First-principles data

- Pb2TeI2 in R-3m, temperature: 300, bands: hse06, carriers: holes, doping: 19: strained cells' levels (r²SCAN, without spin-orbit coupling) hole deformation potential 3.8 eV